Computed values

formula & symmetry & system & functional & remark & residual resistivity ρ_0 [μΩ·cm] & specific residual resistivity of the defects ρ_0/c [μΩ cm per % of sites] \\
\hline
RuAl & Pm-3m & randomly located aluminum vacancy defects (V_Al), Mott two-current model, 11.8 in every 100 lattice sites, equivalent to 24% of Al sites, spins initialized ferromagnetically, lattice vibrations neglected, direction-averaged & r2SCAN + Kubo-Greenwood on PBEsol geometries & spin mixing could raise it; this functional tends to overestimate metals' moments; relaxed without spin & 83.6 & 7.1 \\
WC & P-6m2 & randomly distributed Ta_W substitutional defects, mean over directions with stationary atoms, defect-to-lattice-site ratio 2.9:100, or 6% of the tungsten positions & LDA + Kubo-Greenwood on PBEsol geometries & the extrapolation to zero broadening is over 20% unsure & 8.2 & 2.8 \\
CuAl2 & I4/mcm & randomly placed Ta atoms on Al sites, 6.2 per 100 lattice sites, or 9% of the Al sites, atoms at rest, averaged over directions & r2SCAN + Kubo-Greenwood on PBEsol geometries & - & 74.3 & 12 \\
Ru & P6_3/mmc & randomly distributed Pt_Ru substitutional defects, defect-to-lattice-site ratio 3.1:100, frozen ions, orientationally averaged & r2SCAN + Kubo-Greenwood on PBEsol geometries & - & 3.3 & 1.1 \\
TiN & Fm-3m & randomly distributed W_Ti substitutional defects, mean over directions with stationary atoms, defect-to-lattice-site ratio 12.0:100, or 24% of the titanium positions & PBEsol + Kubo-Greenwood & - & 56.7 & 4.7 \\